compound, system, method, r(Ni–O) of the scissile bond [Å], nickel-oxygen bond order from Mayer analysis for the bond that the reaction breaks, r(Al–I) of the scissile bond [Å], aluminum-iodine bond order from Mayer analysis for the bond that the reaction breaks, Ni-I internuclear distance for the bond formed in going from reactants to products [Å], Ni–I Mayer BO (bond made in the reaction)
reactant complex of the gas-phase ligand exchange Ni(acac)2 + AlI3 → Ni(acac)I + Al(acac)I2, triplet; acac: acetylacetonate, ωB97X-D3(BJ), 2.05, 0.77, 2.53, 0.92, 2.67, 0.50